According to transition-state theory on rev-vdW-DF2//r2SCAN+rVV10 (no better than guessing on published processes), the initial uptake of tricarbonyl(1,3-cyclohexadiene)ruthenium with no inhibitor on hydrogen-terminated silicon (100) (2×1, one hydrogen per dimer atom) compared to amorphous SiO2 with 4.1 OH groups per square nanometer (10 Pa precursor partial pressure) (remark: this method missed its lab check on sticking probabilities; first steps on ideal surfaces, not a film's selectivity; one patch of a glass that a learned potential made; the limits are for a further step that takes 1 s or no time; the slab has a lower form; this approach missed its lab check on selectivity; uptake on SiO2 may be too low) has a lower bound on log10 of the uptake rate on hydrogen-terminated silicon relative to SiO2 at 150 °C of -11.1, a lower bound on log10 of the uptake rate on hydrogen-terminated silicon relative to SiO2 at 250 °C of -9.3, a lower bound on log10 of the uptake rate on hydrogen-terminated silicon relative to SiO2 at 350 °C of -7.6, an upper limit on the base-10 logarithm of the ratio of precursor uptake rates on hydrogen-passivated silicon versus SiO2 at 150 °C of 0.3, an upper limit on the base-10 logarithm of the ratio of precursor uptake rates on hydrogen-passivated silicon versus SiO2 at 250 °C of 2.3 and an upper limit on the base-10 logarithm of the ratio of precursor uptake rates on hydrogen-passivated silicon versus SiO2 at 350 °C of 2.0.